## silver gallium oxide (AgGaO2) [Pna21], temperature: 300
Boltzmann equation in PET-MAD, on a structure that the potential relaxed and DFT didn't results
share of the lattice thermal conductivity that is tunnelling between modes at 300 K by the Boltzmann equation in a learned potential: 33 %
share of the heat-carrying phonons' scattering that is by four-phonon collisions at 300 K by the Boltzmann equation in a learned potential: 25 %
free path beyond which half of the heat is carried at 300 K by the Boltzmann equation in a learned potential: 2.3 nm

## potassium nickel cobalt oxide (KNi2CoO6) [P-31m], temperature: 300
Boltzmann equation in PET-MAD, on a structure that the potential relaxed and DFT didn't results
share of the lattice thermal conductivity that is tunnelling between modes at 300 K by the Boltzmann equation in a learned potential: 2 %
share of the heat-carrying phonons' scattering that is by four-phonon collisions at 300 K by the Boltzmann equation in a learned potential: 8 %
free path beyond which half of the heat is carried at 300 K by the Boltzmann equation in a learned potential: 41.6 nm